First-principles data

We ran r2SCAN (Freysoldt) on three-coordinated O vacancy next to the Ti dopant in HfO2 (Δμ(O) = −2 eV) and found that its depth of the first electron is 1.84 eV, its optical depth of the first electron is 2.87 eV, its correlation energy U is 0.376 eV and its binding energy is 0.436 eV.